Computed values

crystal; system; method; remark; soft-mode frequency along a [cm-1]; soft-mode frequency along b [cm-1]; soft-mode frequency along c [cm-1]; soft-mode share of the ionic permittivity along a; soft-mode share of the ionic permittivity along b; soft-mode share of the ionic permittivity along c
superlattice built from repeated rutile TiO₂/GeO₂ (100) bilayers; 3 + 1 cation layers per period, relaxed at zero stress, P2/m, referred to the ideal rutile unit cell axes; PBEsol; "the same calculation in r2SCAN+rVV10 missed its lab check; undoped rutile TiO2 comes out much too soft"; 175; 175; 66; 0.25; 0.75; 0.54
perovskite compound LaYbO₃; space group Pnma, zero stress, pseudocubic axes with a ≤ b ≤ c; LDA; the same calculation in r2SCAN+rVV10 missed its lab check; 85; 130; 130; 0.49; 0.22; 0.22
Ca-substituted perovskite BaTiO₃ (5 Ca on Ba sites per 8 formula units); one SQS supercell at zero stress, Pmm2 symmetry, a_pc ≤ b_pc ≤ c_pc; r²SCAN+rVV10; "this method missed its lab check; the perovskite cell's tilts and polarity may come from its cation order; the cell is polar, so this may be a frozen ferroelectric's response"; 83; 83; 174; 0.57; 0.41; 0.25
rock-salt SrO; stress-free, space group Fm-3m, pseudocubic axes a ≤ b ≤ c; LDA; the same calculation in r2SCAN+rVV10 missed its lab check; 216; 216; 216; 1; 1; 1
perovskite compound BaTiO₃; (111) film at +2% biaxial strain, space group Cm, pseudocubic axes a ≤ b ≤ c; PBEsol; "the same calculation in r2SCAN+rVV10 missed its lab check; the cell is polar, so this may be a frozen ferroelectric's response; r2SCAN+rVV10 missed a lab check of how strain shifts anatase's soft mode"; 150; 144; 144; 0.20; 0.20; 0.20
Ruddlesden-Popper Sr2TiO4; (001) film clamped to the lattice of SrVO3, space group I4/mmm, the ideal Ruddlesden-Popper cell's axes a ≤ b; LDA; "the same calculation in r2SCAN+rVV10 missed its lab check; r2SCAN+rVV10 missed a lab check of how strain shifts anatase's soft mode"; 169; 169; 222; 0.46; 0.46; 0.34
(Y, Nb) co-doped SrTiO₃ perovskite (1 Y and 1 Nb on Ti sites per 4 f.u.); stress-free P1 cell, most stable ordering found, pseudocubic frame with a ≤ b ≤ c; LDA; "the same calculation in r2SCAN+rVV10 missed its lab check; the cell is polar, so this may be a frozen ferroelectric's response; omits the quantum motion that keeps real SrTiO3 non-polar"; 55; 89; 70; 0.12; 0.13; 0.22
perovskite SrSnO3; (110) film at +2% biaxial strain, space group Pnma, pseudocubic axes a ≤ b; r²SCAN+rVV10; "this method missed its lab check; r2SCAN+rVV10 missed a lab check of how strain shifts anatase's soft mode"; 144; 144; 146; 0.13; 0.13; 0.30
rutile TiO₂ with 3 Ga substituting for Ti and 1 Ga interstitial per 12 formula units; space group P1, lowest-energy configuration sampled, fully relaxed at zero pressure, a ≤ b in the parent rutile frame; r²SCAN+rVV10; "this method missed its lab check; the rutile cell can't hold a distortion that may lower it; undoped rutile TiO2 comes out much too soft"; 118; 77; 77; 0.21; 0.18; 0.22
rutile TiO₂ with 1 Ti replaced by Sc and 1 interstitial hydrogen in a supercell of 16 formula units; space group P1, lowest-energy configuration sampled, fully relaxed at zero pressure, a ≤ b in the parent rutile frame; r²SCAN+rVV10; "this method missed its lab check; the rutile cell can't hold a distortion that may lower it; functionals disagree on how polar it is; the cell is polar, so this may be a frozen ferroelectric's response; undoped rutile TiO2 comes out much too soft"; 64; 64; 54; 0.14; 0.11; 0.30
layered Ruddlesden-Popper perovskite Sr₂HfO₄; P42/ncm phase under +2% (001) epitaxial strain, Ruddlesden-Popper aristotype axes chosen so that a ≤ b; PBEsol; "the same calculation in r2SCAN+rVV10 missed its lab check; r2SCAN+rVV10 missed a lab check of how strain shifts anatase's soft mode"; 162; 162; 152; 0.38; 0.38; 0.27
anatase TiO2 with 1 Ga for Ti and 1 Ta for Ti in 8 formula units; lowest arrangement found, stress-free, space group P-42m, the ideal anatase cell's axes a ≤ b; r²SCAN+rVV10; this method missed its lab check; 254; 254; 326; 0.60; 0.60; 0.55
SrTiO₃ perovskite (2 N_O + 1 O vacancy per 8 f.u.); stress-free P1 cell, most stable ordering found, pseudocubic frame with a ≤ b ≤ c; LDA; "the same calculation in r2SCAN+rVV10 missed its lab check; functionals disagree on whether it's polar; the cell is polar, so this may be a frozen ferroelectric's response; omits the quantum motion that keeps real SrTiO3 non-polar"; 130; 84; 109; 0.11; 0.48; 0.18
perovskite SrTiO3 with 1 Y for Ti and 1 Ta for Ti in 4 formula units; lowest arrangement found, stress-free, space group P1, pseudocubic axes a ≤ b ≤ c; LDA; "the same calculation in r2SCAN+rVV10 missed its lab check; the cell is polar, so this may be a frozen ferroelectric's response; omits the quantum motion that keeps real SrTiO3 non-polar"; 70; 230; 86; 0.37; 0.22; 0.11
rutile-structured TiO₂ with Ti-site co-substitution of 1 Al and 1 Ta per 8-f.u. supercell; lowest-energy configuration found, (101) film coherently strained to IrO₂, space group P1, ideal rutile axes; PBEsol; "the same calculation in r2SCAN+rVV10 missed its lab check; for one orientation of the dopants; r2SCAN+rVV10 missed a lab check of how strain shifts anatase's soft mode; undoped rutile TiO2 comes out much too soft"; 71; 71; 111; 0.17; 0.12; 0.13
anatase polymorph of TiO₂; (100) film at -0.5% biaxial strain, space group Imma, the ideal anatase cell's axes; r²SCAN+rVV10; "this method missed its lab check; r2SCAN+rVV10 missed a lab check of how strain shifts anatase's soft mode"; 230; 251; 345; 0.84; 0.78; 1
TiO₂ (rutile); (001) thin film with 50% of the strain needed to lattice-match RhO₂, P42/mnm structure, referred to ideal rutile axes a ≤ b; PBEsol; "the same calculation in r2SCAN+rVV10 missed its lab check; r2SCAN+rVV10 missed a lab check of how strain shifts anatase's soft mode; undoped rutile TiO2 comes out much too soft"; 116; 116; 93; 0.98; 0.98; 1
Be-doped rock-salt MgO (4 Be replacing Mg in 16 formula units); single SQS, (111) film under 0% biaxial strain, space group P1, pseudocubic axes a ≤ b ≤ c; PBEsol; "the same calculation in r2SCAN+rVV10 missed its lab check; for one orientation of the dopants; r2SCAN+rVV10 missed a lab check of how strain shifts anatase's soft mode"; 383; 383; 424; 0.08; 0.10; 0.06
(111)-oriented SrTiO₃/CaTiO₃ perovskite superlattice; 1 and 1 cation planes in turn, stress-free, space group Pmn21, pseudocubic axes a ≤ b ≤ c; r²SCAN+rVV10; "this method missed its lab check; the cell is polar, so this may be a frozen ferroelectric's response; omits the quantum motion that keeps real SrTiO3 non-polar"; 62; 81; 81; 0.99; 0.63; 0.63
coherent, periodic multilayer of rock-salt-type MgO and CaO with layers parallel to (110); 1/1 cation-layer repeat, stress σ = 0, SG P4/mmm, axes a_pc ≤ b_pc; PBEsol; the same calculation in r2SCAN+rVV10 missed its lab check; 138; 138; 123; 0.92; 0.92; 0.95
rutile TiO₂ with 1 Ti replaced by Al and 1 interstitial hydrogen in a supercell of 8 formula units; lowest-energy configuration found, (101) film coherently strained to SnO₂, space group P1, ideal rutile axes; PBEsol; "the same calculation in r2SCAN+rVV10 missed its lab check; for one orientation of the dopants; the cell is polar, so this may be a frozen ferroelectric's response; r2SCAN+rVV10 missed a lab check of how strain shifts anatase's soft mode; undoped rutile TiO2 comes out much too soft"; 51; 51; 51; 0.55; 0.56; 0.33
layered Ruddlesden-Popper perovskite Ba₄Sn₃O₁₀; unstressed I4/mmm phase, ideal Ruddlesden-Popper setting with a ≤ b; PBEsol; the same calculation in r2SCAN+rVV10 missed its lab check; 120; 120; 134; 0.23; 0.23; 0.44
coherent, periodic multilayer of rock-salt-type MgO and CaO with layers parallel to (110); 3 and 1 cation planes in turn, stress-free, space group Pmmm, pseudocubic axes a ≤ b; PBEsol; the same calculation in r2SCAN+rVV10 missed its lab check; 162; 162; 234; 0.34; 0.34; 0.82
anatase TiO₂ supercell of 8 formula units with 1 Ba and 2 Ta substituting for Ti; lowest-energy config. found, stress σ = 0, s.g. P2, ideal anatase axes a ≤ b; r²SCAN+rVV10; this method missed its lab check; 113; 113; 259; 0.14; 0.14; 0.40
rutile TiO₂ with 2 Ti replaced by Al and 1 oxygen vacancy in a supercell of 16 formula units; lowest arrangement found, (001) film at -1% biaxial strain, space group Fmm2, the ideal rutile cell's axes a ≤ b; r²SCAN+rVV10; "this method missed its lab check; the rutile cell can't hold a distortion that may lower it; functionals disagree on whether it's polar; the cell is polar, so this may be a frozen ferroelectric's response; r2SCAN+rVV10 missed a lab check of how strain shifts anatase's soft mode; undoped rutile TiO2 comes out much too soft"; 87; 87; 51; 0.36; 0.36; 0.66
Sr-doped rock-salt MgO (1 Sr replacing Mg in 16 formula units); stress-free, space group Im-3m, pseudocubic axes a ≤ b ≤ c; PBEsol; the same calculation in r2SCAN+rVV10 missed its lab check; 249; 249; 249; 0.17; 0.17; 0.17
Ba-substituted perovskite SrTiO₃ (4 Ba on Sr sites per 8 formula units); one quasi-random cell, (001) film clamped to the lattice of SrMoO3, space group Cc, pseudocubic axes a ≤ b; LDA; "the same calculation in r2SCAN+rVV10 missed its lab check; for one orientation of the dopants; the cell is polar, so this may be a frozen ferroelectric's response; r2SCAN+rVV10 missed a lab check of how strain shifts anatase's soft mode; omits the quantum motion that keeps real SrTiO3 non-polar"; 91; 91; 63; 0.14; 0.14; 0.93
perovskite SrTiO3 with 1 Sn for Ti in 8 formula units; stress-free, space group R3, pseudocubic axes a ≤ b ≤ c; LDA; "the same calculation in r2SCAN+rVV10 missed its lab check; the cell is polar, so this may be a frozen ferroelectric's response; omits the quantum motion that keeps real SrTiO3 non-polar"; 70; 70; 70; 0.33; 0.33; 0.33
rutile TiO2 with 2 Al for Ti and 1 O vacancy in 8 formula units; lowest arrangement found, (110) film clamped to the lattice of SnO2, space group P1, the ideal rutile cell's axes a ≤ b; PBEsol; "the same calculation in r2SCAN+rVV10 missed its lab check; the cell is polar, so this may be a frozen ferroelectric's response; r2SCAN+rVV10 missed a lab check of how strain shifts anatase's soft mode; undoped rutile TiO2 comes out much too soft"; 87; 81; 81; 0.34; 0.13; 0.24
rutile TiO2 with 2 Sc for Ti and 1 O vacancy in 8 formula units; lowest arrangement found, (110) film clamped to the lattice of SnO2, space group Cm, the ideal rutile cell's axes a ≤ b; r²SCAN+rVV10; "this method missed its lab check; for one orientation of the dopants; the cell is polar, so this may be a frozen ferroelectric's response; r2SCAN+rVV10 missed a lab check of how strain shifts anatase's soft mode; undoped rutile TiO2 comes out much too soft"; 118; 130; 141; 0.15; 0.22; 0.27
superlattice built from repeated rutile TiO₂/SnO₂ (110) bilayers; cation planes per layer: 1 and 3 alternating, stress: 0, space group: Pm, axes: ideal rutile cell, a ≤ b; PBEsol; "the same calculation in r2SCAN+rVV10 missed its lab check; undoped rutile TiO2 comes out much too soft"; 213; 213; 66; 0.13; 0.13; 0.34
RP-phase Sr₂TiO₄ with 4 Pb_Sr per 4 f.u.; lowest arrangement found, stress-free, space group P21/m, the ideal Ruddlesden-Popper cell's axes a ≤ b; LDA; the same calculation in r2SCAN+rVV10 missed its lab check; 151; 121; 195; 0.53; 0.11; 0.43